Simulation summary

PBEsol run on Ba4SSe3 (space group P4/mmm) finished: lowest zone-center optical phonon frequency (negative if imaginary) = 38.65 cm^-1, direction-averaged optical dielectric constant = 5.371, direction-averaged n(0) = 2.317
r2SCAN run on TaWMoN3 (space group R3) finished: lowest zone-center optical phonon frequency (negative if imaginary) = 151.2 cm^-1
r2SCAN+D3(BJ)-ATM run on KAlSiO4 (space group I-4) finished: lowest zone-center optical phonon frequency (negative if imaginary) = 79.45 cm^-1, direction-averaged optical dielectric constant = 2.268, direction-averaged n(0) = 1.506, refractive index difference ne − no = -0.004; vs measured: KAlSiO4 (kaliophilite): size of the birefringence = 0.005 (single crystal, at 589 nm); KAlSiO4 (kalsilite, P63): refractive index = 1.542 (at 589 nm)
PET-OMat-S (machine-learned potential) run on HfTi2 (space group P6/mmm) finished: lowest zone-center optical phonon frequency (negative if imaginary) = 109.9 cm^-1
r2SCAN run on FrK2F3 (space group P-3m1) finished: lowest zone-center optical phonon frequency (negative if imaginary) = 52.84 cm^-1, direction-averaged optical dielectric constant = 2.178, direction-averaged n(0) = 1.476, refractive index difference ne − no = -0.031
MACE-MPA-0 (machine-learned potential) run on PbHg3S4 (space group I-42m) finished: lowest zone-center optical phonon frequency (negative if imaginary) = 11.01 cm^-1
PBEsol run on Mg3BN3 (space group P4/mmm), -1.2% uniaxial strain along [110] finished: lowest zone-center optical phonon frequency (negative if imaginary) = 142.1 cm^-1, mean phonon thermal conductivity κph at a temperature of 300 K = 16.20 W/(m K), lattice contribution to the thermal conductivity normal to the c axis at 300 K = 18.76 W/(m K), c-axis lattice thermal conductivity at 300 K = 11.08 W/(m K), orientation-averaged phonon thermal conductivity at 300 K for isotopically pure material = 16.65 W/(m K)
HSE06 run on rutile TiO2 (space group P42/mnm) finished: lowest zone-center optical phonon frequency (negative if imaginary) = 76.31 cm^-1
PBEsol run on Ge5SSe2Te2 (space group R3m), +2% biaxial strain in the (0001) plane finished: lowest zone-center optical phonon frequency (negative if imaginary) = -41.32 cm^-1
PBEsol run on ZrNbSn2Sb2 (space group P4mm), on the lattice of ZrNbGe2Sb2 finished: lowest zone-center optical phonon frequency (negative if imaginary) = 96.20 cm^-1
r2SCAN run on Sr2SiF8 (space group C2/m) finished: lowest zone-center optical phonon frequency (negative if imaginary) = 77.39 cm^-1
HSE06 run on MgHfPtZn (space group F-43m), +1.5% biaxial strain in the (001) plane, other dimensions held finished: lowest zone-center optical phonon frequency (negative if imaginary) = 82.61 cm^-1
PBEsol run on BiO2 (space group C2/c), -1.6% uniaxial strain along [100] finished: lowest zone-center optical phonon frequency (negative if imaginary) = 53.65 cm^-1
MACE-MPA-0 (machine-learned potential) run on Nb4W (space group I4/m), -0.75% biaxial strain in the (001) plane finished: lowest zone-center optical phonon frequency (negative if imaginary) = 131.9 cm^-1
PBEsol run on CoNiAg4 (space group P4/mmm), on the lattice of CoNiCu4 finished: lowest zone-center optical phonon frequency (negative if imaginary) = 109.8 cm^-1
r2SCAN run on In4LiI5 (space group R-3m) finished: lowest zone-center optical phonon frequency (negative if imaginary) = 22.41 cm^-1
SG4 run on Sc2CuIn (space group P4/mmm) finished: lowest zone-center optical phonon frequency (negative if imaginary) = 108.5 cm^-1
PBEsol run on HfRuRh2B (space group P4/mmm) finished: lowest zone-center optical phonon frequency (negative if imaginary) = 115.9 cm^-1, ab-plane electron-phonon resistivity at 300 K = 41.79 μΩ-cm, 300 K lattice-scattering resistivity along c = 22.16 μΩ-cm, total EPC strength λ = 0.465, mean free path of electrons at 300 K = 5.234 nm
r2SCAN+D4 run on CaCdSi2N4 (space group I-4) finished: lowest zone-center optical phonon frequency (negative if imaginary) = 138.0 cm^-1, direction-averaged optical dielectric constant = 5.090, direction-averaged n(0) = 2.256, refractive index difference ne − no = -0.053
r2SCAN+D3(BJ)-ATM run on CsPdBr3 (space group C2/m), +4.5% biaxial strain in the (100) plane, other dimensions held finished: lowest zone-center optical phonon frequency (negative if imaginary) = 19.27 cm^-1, direction-averaged optical dielectric constant = 3.325, direction-averaged n(0) = 1.823
r2SCAN+D3(BJ) run on CF5NS2 (space group P-1) finished: lowest zone-center optical phonon frequency (negative if imaginary) = 31.81 cm^-1
PET-OMAD-S (machine-learned potential) run on fluorite-type PtSn2 (space group Fm-3m), -2.4% biaxial strain in the (110) plane finished: lowest zone-center optical phonon frequency (negative if imaginary) = 121.5 cm^-1
PBEsol run on CdHfO3 (space group R-3) finished: lowest zone-center optical phonon frequency (negative if imaginary) = 102.4 cm^-1, direction-averaged optical dielectric constant = 4.755, direction-averaged n(0) = 2.181, refractive index difference ne − no = -0.084
BEEF-vdW run on LuRhAu2 (space group P4/mmm), on the lattice of ScRhAu2 finished: lowest zone-center optical phonon frequency (negative if imaginary) = 100.8 cm^-1